PBEsol gives Sn on the Al site in orthorhombic CuAlSTe (space group #24) (1 in 8) a substitution energy E_sub of 1.73 eV. PBEsol predicts that Zn on the Pd site (next to 4 Ag and 8 Pd) in orthorhombic intermetallic Pd3Ag (space group #65) (1 in 27) has a substitution energy E_sub of -1.20 eV. r2SCAN predicts that Ge on the As site (site 3 of 3) in trigonal In8P4As3Sb (space group #156) (1 in 9) has a substitution energy E_sub of 1.32 eV. r2SCAN+rVV10+SOC gives Hg on the Ag site in monoclinic Ag2SiTe3 (space group #8) (1 in 12) (remark: doubtful: it includes the strain energy of another functional's geometry) a substitution energy E_sub of 0.59 eV. AM05 gives Pb on the Ga site in tetragonal calcium zinc gallium silicide CaZn2GaSi (space group #119) (1 in 5) (remark: doubtful: it includes the strain energy of another functional's geometry) a substitution energy E_sub of 1.29 eV. PBEsol predicts that Al substituting for Zn (site 1 of 2) in SrAg6Zn6 (space group C2/m) (1 in 12) has a substitution energy E_sub of -0.12 eV. r2SCAN predicts that Sn on the As site in orthorhombic Cu3AsS2Se2 (space group #42) (1 in 4) has a substitution energy E_sub of -1.22 eV. LDA gives Sn on the Sb site (site 3 of 3) in trigonal In2Al4As3Sb3 (space group #156) (1 in 12) (remark: doubtful: it includes the strain energy of another functional's geometry) a substitution energy E_sub of 0.49 eV. r2SCAN+rVV10 gives As substituting for Co in B2 CoGa (space group Pm-3m) (1 in 16) (remark: doubtful: the cells may be in different spin or electronic states, so their differences needn't come from the stated change) a substitution energy E_sub of 2.23 eV. r2SCAN predicts that Cl on the S site (site 2 of 4) in wurtzite-kesterite Ag2ZnSiS4 (1 in 16) has a substitution energy E_sub of 1.70 eV. r2SCAN+rVV10 predicts that Zn on the Ge site in rhombohedral GeSb2Te4 (space group #160) (1 in 4) has a substitution energy E_sub of -0.59 eV. r2SCAN+SOC gives Cs on the Ba site in hexagonal intermetallic BaPtBi (space group #187) (1 in 8) (remark: doubtful: it includes the strain energy of another functional's geometry) a substitution energy E_sub of 2.14 eV. r2SCAN+rVV10 gives Co substituting for Cu (site 2 of 2) in MgCu2Zn10 (space group P-1) (1 in 4) a substitution energy E_sub of 0.24 eV. r2SCAN+SOC predicts that Sn on the Ge site (site 1 of 2) in tetragonal Ge3Si5 (space group #121) (1 in 24) (remark: doubtful: it includes the strain energy of another functional's geometry) has a substitution energy E_sub of 0.51 eV. PBEsol gives vanadium on the Nb site (next to 2 Hf, 10 Nb and 2 Ti) in orthorhombic intermetallic HfTiNb6 (space group #65) (1 in 24) a substitution energy E_sub of 0.25 eV. mBEEF predicts that Cr on the Ge site in A15 V3Ge (space group #223) (1 in 8) (remark: doubtful: it includes the strain energy of another functional's geometry) has a substitution energy E_sub of 1.61 eV. SOGGA11 gives Au substituting for Ir in ScIr2In (space group P4/mmm) (1 in 16) (remark: doubtful: it includes the strain energy of another functional's geometry) a substitution energy E_sub of 0.27 eV. HSE06 gives Bi substituting for Ti (11-fold site) in Ti (space group P6/mmm) (1 in 36) a substitution energy E_sub of 0.29 eV. r2SCAN gives Sr on the Ca site in tetragonal intermetallic Ca2LaIn9 (space group #123) (1 in 4) a substitution energy E_sub of 0.13 eV. r2SCAN predicts that Sn on the Ga site in cubic intermetallic MnRuCoGa (space group #216) (1 in 8) (remark: doubtful) has a substitution energy E_sub of 0.42 eV. PET-OMAD-S (machine-learned potential) gives Nb on the Ti site in cubic titanium silicide Ti3Si (space group #223) (1 in 24) a substitution energy E_sub of 0.09 eV. r2SCAN+D3(BJ) predicts that Zn on the Al site (5-fold site) in monoclinic intermetallic Y3Ag3Al8 (space group #12) (1 in 16) has a substitution energy E_sub of -0.18 eV. r2SCAN+SOC gives Hf substituting for Ca in CaMg3 (space group P63/mmc) (1 in 12) (remark: doubtful: it includes the strain energy of another functional's geometry) a substitution energy E_sub of 1.08 eV. r2SCAN gives Hg on the Cd site in tetragonal intermetallic BaPt2Cd4 (space group #136) (1 in 16) a substitution energy E_sub of 0.18 eV.